Computed values

When NaCs2Sb (P6_3/mmc) is calculated with BEEF-vdW, the enthalpy of formation is -0.42 eV atom⁻¹. We ran PBE on AuAg2Ba3Sb3 (Cmcm) and found that its enthalpy of formation is -0.85 eV atom⁻¹.